When FeCo3Pd2 intermetallic in P-3m1 is calculated with DFT-HSE06 (remark: doubtful: it includes the strain energy of another functional's geometry), the formation energy from the elements is -0.15 eV per atom.
We ran DFT-PBEsol on v_W^0 (next to 3 Hf, 12 V and 1 W) in HfV8W3 intermetallic in P3m1 (36-atom cell, from the pure elements) and found that its defect formation enthalpy ΔHf is 5.88 eV.
We ran DFT-r2SCAN on V_Mg^0 in MgPtPdAg intermetallic in Pmmm (32-atom cell) and found that its average outward displacement of the defect's nearest neighbors is -0.027 angstrom and its maximum host-atom displacement Δr_max is 0.099 angstrom.
We ran DFT-PBEsol on a (010)-oriented surface of sodium carbide (NaC) in Immm (10.8 Å film) and found that its electron affinity is 2.03 eV.
We ran DFT (LDA) on a two-dimensional crystal of tin selenide (Sn3Se4) in R-3m (1 layer) (remark: doubtful) and found that its DOS near EF (about ±0.2 eV) is 0.474 states/eV per atom.
When a (001)-oriented surface of zirconium silicide (Zr2Si) in I4/mmm (7.6 Å film) is calculated with DFT-PBEsol, the DOS near EF (about ±0.2 eV) is 1.121 states/eV per atom.
When S_As (site 2 of 2) in Ba2GeAs2 in P2_1/c (1 in 16) is calculated with DFT-HSE06 (remark: doubtful: a missing or small moment may come from starting with too little spin, or none), the calculated widest gap in the density of states around EF is 0.796 eV and the calculated HOMO-LUMO gap is 0.000 eV.
We ran DFT-r2SCAN on FeCo4NiPd2 intermetallic in Cm and found that its DOS near EF (about ±0.4 eV) is 0.862 states/eV per atom, its spin polarisation near the Fermi level is -68.07 %, its largest on-site spin moment is 3.079 μ_B and its mixing energy relative to FeCo4Pd3 and FeCo4Ni3 in the Pm structure is 17.81 meV/atom.
We ran HISS on the (001) surface of Pb4CdS5 in I4/m (8.8 Å film) and found that its electron affinity is 3.14 eV.
When As_Bi (site 2 of 4) in GeBi4S7 in Cm (1 in 12) is calculated with r2SCAN+rVV10, the ΔE_sub is 0.70 eV.
We ran optB88-vdW on Be_Nb^0 in Be12Nb intermetallic in I4/mmm (52-atom cell, Nb-rich) (remark: doubtful: it includes the strain energy of another functional's geometry) and found that its defect formation enthalpy ΔHf is 3.22 eV.
We ran r2SCAN+D3(BJ) on TiAsS4 in P2/m and found that its formation energy from the elements is -0.80 eV per atom.
We ran DFT-r2SCAN on a thin (110)-oriented layer of HfPd2In intermetallic (about 10 Å thick) and found that its workfunction is 4.24 eV.
When a (010)-oriented surface of BaPt2InSn intermetallic in P2_1/m (4.7 Å film) is calculated with r2SCAN+SOC (remark: doubtful: it includes the strain energy of another functional's geometry), the surface energy is 0.73 J m-2.
When V_Pd^0 (site 5 of 5) in PtPd12In3 intermetallic in P4/mmm (32-atom cell, from the pure elements) is calculated with MACE-MPA-0 (machine-learned potential), the defect formation enthalpy ΔHf is 1.06 eV.
When Ti3TaC2N2 in R-3m is calculated with MS-PBEl, the DOS near EF (about ±0.4 eV) is 0.355 states/eV per atom.
When a neutral Ir-on-Sn antisite (4-fold site) in Sr2Ir4ZnSn3 in P-4m2 (30-atom cell, from the pure elements) is calculated with DFT-HSE06 (remark: doubtful: it includes the strain energy of another functional's geometry), the defect formation enthalpy ΔHf is 1.68 eV.
We ran MS0 on a (10-11)-oriented surface of strontium tin germanide (SrSn2Ge2) in P-3m1 (10.6 Å film) and found that its workfunction is 3.89 eV.
When a (010)-oriented surface of tantalum niobium molybdenum silicide (TaNb2Mo2Si10) in Fmmm (8.0 Å film) is calculated with v2-sregTM, the workfunction is 4.37 eV.
When the (100) surface of In2AlAsSb2 in I-4m2 (6.6 Å film) is calculated with PBEsol+D3(BJ), the electron affinity is 4.50 eV.
When a (110)-oriented surface of Nb4Mo3Cr intermetallic in P4/mmm (4.5 Å film) is calculated with SOGGA, the workfunction is 4.42 eV.
When the (101) surface of Mg4GaSn in P4/mmm (7.6 Å film) is calculated with DFT-r2SCAN, the surface energy is 0.62 J m-2.
When Nb_Al^0 in Nb4Mn5Al intermetallic in P4/mmm (40-atom cell, from the pure elements) is calculated with DFT-PBEsol, the defect formation enthalpy ΔHf is -0.06 eV.
We ran DFT-r2SCAN on Ta_i^0 in tantalum ruthenium boride (TaRu3B) in Pm-3m (40-atom cell, from the pure elements) (remark: doubtful) and found that its defect formation enthalpy ΔHf is 4.85 eV.